{"compound": "Sc3AlN4", "space_group": "R-3m, no. 166", "system": "(11-20) surface plane, thickness t = 7.8 Å", "method": "SCAN", "ionization potential (IP) [eV]": 3.50}
{"compound": "CdSb", "space_group": "Pbca", "system": "(010) surface, 12.4 Å film", "method": "HSE06", "electron affinity [eV]": 3.76}
{"compound": "PdCo2Si6", "space_group": "P-3m1, no. 164", "system": "(10-10) surface plane, thickness t = 9.8 Å", "method": "CHGNet 0.3.0 (machine-learned potential)", "specific surface energy [J/m2]": 1.09}
{"compound": "BaSrTiZrO6", "space_group": "Pmmm", "method": "rigid-ion Morse (force field)", "average volume per atom [A^3/atom]": 13.5}
{"compound": "NaBiSSe", "space_group": "R3m, no. 160", "system": "(11-20) surface plane, thickness t = 8.2 Å", "method": "r2SCAN+D4", "electron affinity [eV]": 3.02}
{"compound": "Sn3Ge3Si4", "space_group": "R3m, no. 160", "method": "GFN1-xTB (tight binding)", "VRH shear modulus G [GPa]": 25.54, "E_VRH [GPa]": 67.80, "elastic stiffness c11 [GPa]": 95.78, "elastic stiffness c12 [GPa]": 47.03, "elastic stiffness c13 [GPa]": 46.11, "elastic stiffness c33 [GPa]": 123.0}
{"compound": "CoCu2", "space_group": "I4/mmm", "method": "PBEsol", "net magnetic moment μ [μB per atom]": 0.54}
{"compound": "wurtzite MgO", "space_group": "P63mc", "system": "N substituting for O, 4.17% N", "method": "r2SCAN", "M_tot per cell [Bohr magnetons]": 1, "largest local spin magnetic moment μ_spin [Bohr magnetons]": 0.618}